1. Ti6ZnTe2 [P-62m], neutral zinc on the titanium site (11-fold site), 27-atom cell, from the pure elements: LDA (remark: doubtful: it includes the strain energy of another functional's geometry) formation energy 1.2 eV
2. (0001)-oriented Rb2HfCl6 surface [R-3], 11.6 Å film: HSE06 ionization potential 7.8 eV
3. V2Pd9Bi [P4/mmm], neutral Pd vacancy (site 4 of 4), 24-atom cell, from the pure elements: SevenNet-0 (machine-learned potential) formation energy 1.0 eV
4. Hf2TiSiC4 [P3m1]: MACE-MPA-0 (machine-learned potential) (remark: doubtful: it relaxed to a cell whose proportions differ from the given one's by over 8%) shear modulus (Hill average) 27.75 GPa, Young's modulus (Hill average) 78.12 GPa, elastic constant C11 211.3 GPa, elastic constant C12 171.1 GPa, elastic constant C13 110.7 GPa, elastic constant C33 139.6 GPa
5. Pt2Ni5 [I4/mmm]: MEAM (force field) lowest optical phonon at the zone centre (negative if imaginary) 71.16 cm⁻¹
6. (010)-oriented SrW2O6 surface [C2/m], 17.6 Å film: r2SCAN+rVV10 ionization potential 6.3 eV
7. Mg3Y3AgCuZn [P3], Al substituting for Zn, 1 in 6: r2SCAN+SOC density of states within about 0.4 eV of the Fermi level 0.768 states/eV per atom
8. Ca3Ni2Sn4 [C2/m]: r2SCAN density of states within about 0.2 eV of the Fermi level 0.515 states/eV per atom
9. Y5LuRu4Ni2 [I4/mmm]: PET-OMat-S (machine-learned potential) transverse speed of sound in a polycrystal 2.225 km/s, elastic Debye temperature 276.4 K
10. K2H6SnO6 [R-3], Ba substituting for K, 1 in 8: r2SCAN (remark: doubtful) lattice constant c 12.92 Å
11. ordered Sr0.5Ca1.5Ge [Pmc21]: HSE06 calculated smallest direct gap 0.835 eV
12. (11-20)-oriented Ni3Ga2Al surface [P-3m1], 8.1 Å film: HSEsol (remark: doubtful: it includes the strain energy of another functional's geometry) surface energy 1.6 J/m2